First-principles data

Formula & Space group & Method & Ti–neighbour distance averaged over the 8 closest atoms [angstrom] \\
\hline
TaTi4Nb4 & Fmm2 & r2SCAN meta-GGA & 2.858 \\
Mg$_{3}$Hf$_{2}$TiPd$_{6}$ & Cmmm & GGA-PBEsol & 2.733 \\
Ta$_{4}$TiNb$_{4}$ & Fmmm & r2SCAN meta-GGA & 2.857 \\
HfTi$_{5}$Te$_{18}$ & P1 & rVV10 & 2.966 \\